{"formula": "TiIrAl5", "sg": "P4/mmm", "xc": "DFT (LDA)", "formation energy [eV atom⁻¹]": -0.56}
{"formula": "WTi3C4", "sg": "Pmm2", "xc": "MACE-MPA-0 (machine-learned potential)", "bulk modulus [GPa]": 282}